Task: estimate the r2SCAN result for an O atom (bonded to 3 Ga; 3.33 Å from the defect) at interstitial H (charge +1; as a hydroxyl; nearest metals Ga at 2.3 Å, Ga at 2.5 Å, Ga at 2.5 Å, Ga at 2.7 Å and Zn at 2.8 Å) in non-crystalline Ga-Zn oxide of metal composition Ga:Zn = 2:1 (remark: not checked against measurements; a learned potential made the glass; includes a lasting rearrangement of the glass; without the cell's charged background, about 0.2 eV higher per unit of positive charge; with the core hole its sign may differ).
Answer: initial-state O 1s core-level shift (CLS) from the mean O binding energy in the defect-free film 0.90 eV and initial-state chemical shift of the O 1s XPS binding energy from the same atom's defect-free value 0.00 eV

Q: What does r2SCAN give for an O atom (bonded to 4 In; 3.89 Å from the defect) at interstitial H (charge +1; as a hydroxyl; nearest metals In at 2.6 Å, In at 2.7 Å, Ga at 2.7 Å, In at 2.8 Å and In at 3.0 Å) in amorphous In-Ga-Zn oxide (In:Ga:Zn = 2:1:2) (remark: not checked against measurements; a learned potential made the glass; without the cell's charged background, about 0.2 eV higher per unit of positive charge; with the core hole its sign may differ)?
A: The initial-state O 1s core-level shift (CLS) from the mean O binding energy in the defect-free film is 0.03 eV and the initial-state chemical shift of the O 1s XPS binding energy from the same atom's defect-free value is 0.17 eV.